Simulation summary

Within r²SCAN+SOC, RaAu₂O₄ (space group I4₁/a, no. 88) is found to have a hole-band spin splitting of 0.00 meV, a valence-band linear Rashba/Dresselhaus spin-splitting coefficient of 0.00 eV Å, a conduction-electron spin splitting of 0.00 meV and a spin-splitting coefficient α for conduction electrons of 0.00 eV Å. Within r2SCAN, Ba₂Ag₃In (space group Cm, no. 8) is found to have a 44 component of the elastic stiffness tensor in Voigt notation of 11.8 GPa, a 55 component of the elastic stiffness tensor in Voigt notation of 11.6 GPa, a 66 component of the elastic stiffness tensor in Voigt notation of 15.6 GPa, a 15 component of the elastic stiffness tensor in Voigt notation of 3.2 GPa, a 25 component of the elastic stiffness tensor in Voigt notation of 3.5 GPa and a 35 component of the elastic stiffness tensor in Voigt notation of 0.0 GPa. Within r2SCAN, Ba₃InGaGe₂ (space group Imm2, no. 44) is found to have a Ge 4p PDOS at EF (states/eV/Ge atom) of 0.17. Within r²SCAN+rVV10 shifted to the HSE06 gap, dimercury sulfate (Hg₂SO₄) (space group P2/c, no. 13) is found to have a principal refractive index at 589 nm (axis inclined 16° to c) of 1.90, an index of refraction for b-polarized light (589 nm) of 1.91 and a RI at 589 nm (vibration direction 13° from a) of 2.26. When it is measured, the refractive index is 1.81 (at 589 nm, middle principal value). NiRu₂Ir₃ (space group P2₁/m, no. 11) was studied in r2SCAN, where its ΔEf equals 0.00 eV per atom. Pd₅Bi₄ (space group C2/m, no. 12) was studied in r2SCAN, where its modulus of elasticity in shear equals 21.4 GPa, its E-modulus equals 60.1 GPa, its negative ratio of transverse to axial strain equals 0.41, its calculated density equals 12.1 g cm⁻³, its bulk modulus equals 107 GPa and its universal anisotropic index equals 1.4. Sc2Pd4Sn3 (space group P-3m1) was studied in r2SCAN (remark: metallic, and in good metals electrons carry most of the heat), where its B/G equals 6.45, its vl equals 4.03 km s⁻¹, its transverse sound velocity equals 1.44 km s⁻¹, its mean sound velocity vm equals 1.64 km s⁻¹, its Debye characteristic temperature equals 185 K and its κL,min equals 0.55 W m-1 K-1. Hf₄Zr₃In (space group Immm, no. 71) was studied in r2SCAN, where its N(EF) with SOC equals 0.98 per eV per atom. CsYAs₂S₇ (space group C2, no. 5) was studied in HSE06, where its theoretical band gap equals 2.64 eV. Sc3Ir2Ga3 (space group P-62m) was studied in r2SCAN, where its R at λ = 450 nm equals 51 %, its R at λ = 550 nm equals 56 %, its R at λ = 633 nm equals 62 % and its R at λ = 650 nm equals 64 %. Within r²SCAN+U, K₂PuSnBr₈ (space group P2/m, no. 10) is found to have a NN Sn–Br separation of 2.71 angstrom, a NN Pu–Br separation of 2.82 angstrom and a NN K–Br separation of 3.18 angstrom. Ag2Al2SnS6 (space group C2/m) was studied in r2SCAN, where its ΔE_hull equals 69 meV/atom, its cohesive energy (E_coh) equals 3.81 eV per atom, its calculated density equals 3.98 g cm⁻³ and its formation enthalpy with spin-orbit coupling equals -0.726 eV per atom. Within r2SCAN, La₃CoSn₂ (space group Pnma, no. 62) is found to have a volume magnetization μ0M of 0.006 T and a spin polarization at the Fermi level of -60 %. Within r2SCAN, MgMn₂Rh₃ (space group P4/mmm, no. 123) is found to have an incompressibility of 157 GPa. C₁₁H₁₇Br₂N₃Zn (space group P1̄, no. 2) was studied in r²SCAN+rVV10 shifted to the HSE06 gap, where its n∞ equals 1.76, its high-frequency dielectric constant ε∞ equals 3.08, its optical constant n at 589 nm equals 1.80, its optical birefringence (λ → ∞) equals 0.213, its birefringence (λ = 589 nm) equals 0.252 and its Abbe number equals 23. EuMg₂Si₂ (space group I4/mmm, no. 139) was studied in r2SCAN, where its perceptual lightness L* equals 74, its CIELAB a* (+ red, − green) equals -3, its b* (CIELAB color) equals 2 and its C*ab equals 3. Mg₂Pd₄Au₃ (space group C2/m, no. 12) was studied in r2SCAN, where its perceptual lightness L* equals 80, its CIELAB a* (+ red, − green) equals 1, its b* (CIELAB color) equals 4 and its C*ab equals 4. Within r2SCAN, YHf₂N₃ (space group Immm, no. 71) is found to have a perceptual lightness L* of 95, a CIELAB a* (+ red, − green) of -12, a b* (CIELAB color) of 38 and a C*ab of 40. CrMnFeAl (space group R3m, no. 160) was studied in r2SCAN, where its plasma frequency ωp equals 2.11 eV, its root-mean-square Fermi velocity equals 2.07 ×10⁵ m/s, its resistivity–mean free path product (ρλ) equals 26.1 ×10⁻¹⁶ Ω m², its smallest intraband plasma frequency equals 0.88 eV, its maximum plasma frequency equals 2.51 eV and its resistivity × MFP along the best axis equals 19.0 ×10⁻¹⁶ Ω m². BaPt(PO₄)₂ (space group C2/m, no. 12) was studied in r2SCAN, where its pressure coefficient of the band gap dE_g/dP equals 23.8 meV/GPa, its theoretical band gap volume deformation potential equals -1.55 eV, its theoretical logarithmic volume derivative of the minimum direct bandgap equals -1.04 eV and its bulk modulus equals 65.1 GPa. Mg₂FeTa₂O₈ (space group C2/c, no. 15) was studied in r²SCAN+U, where its ΔEf equals -2.93 eV per atom. anatase hafnium(IV) oxide (space group I4₁/amd, no. 141) was studied in r2SCAN, where its mn* parallel to the (001) plane equals 0.48 m_e and its c-axis electron effective mass equals 2.0 m_e. Within r²SCAN+U, AgCo₂GaF₈ (space group C2/m, no. 12) is found to have an n-type DOS effective mass of 0.50 m_e, a conduction-band effective DOS at room temperature of 8.8e+18 cm⁻³, an E(next same-spin CB) − E(lowest CB) of 0.34 eV, a hole mass of 4.2 m_e, a valence band DOS mass of 11 m_e and an effective valence band density of states (300 K) of 9.1e+20 cm⁻³. Within r2SCAN, Cr₄AlSi (space group P4/mmm, no. 123) is found to have a perceptual lightness L* of 77, a CIELAB a* (+ red, − green) of 0.00, a b* (CIELAB color) of -3 and a C*ab of 3. Within r2SCAN, Sr₂Cu₃Zn₅ (space group P4̄m2, no. 115) is found to have a mean Bader atomic volume of strontium of 18.8 Å3, a mean Bader atomic volume of copper of 18.5 Å3 and a mean Bader atomic volume of zinc of 19.4 Å3. Within r2SCAN, CuMnOSe (space group P4/nmm, no. 129) is found to have a mean atomic volume of 17.2 Å3/atom. Within r2SCAN, YAsP₄ (space group P2₁/m, no. 11) is found to have a principal EFG component Vzz at the Y site of 5.51 ×10²¹ V/m², an EFG asymmetry parameter η at the Y site of 0.01, a principal EFG component Vzz at the As site of -28.3 ×10²¹ V/m², an EFG asymmetry parameter η at the As site of 0.32, an As quadrupolar coupling magnitude of 213 MHz and a highest ν_NQR(As) of 108 MHz. Within r2SCAN, Zr₂PTe (space group R3m, no. 160) is found to have a λ at the reflectance dip of 480 nm and a dip reflectivity R_dip of 36 %. Within r2SCAN, Na₂HP₃O₉ (space group P1̄, no. 2) is found to have a mean Bader atomic volume of sodium of 8.5 Å3, a mean Bader atomic volume of hydrogen of 1.1 Å3, a mean Bader atomic volume of phosphorus of 3.0 Å3 and a mean Bader atomic volume of oxygen of 17.3 Å3. Within r²SCAN+rVV10, Y₂Fe (space group I4/mmm, no. 139) is found to have a worst-axis ρ0λ of 21.4 ×10⁻¹⁶ Ω m². Within r2SCAN, MnPd12Ag3 (space group P4/mmm) is found to have a density of electronic states at εF of 0.90 per eV per atom. Cs₂CuVSe₄ (space group Fddd, no. 70) was studied in HSE06, where its theoretical band gap equals 1.97 eV.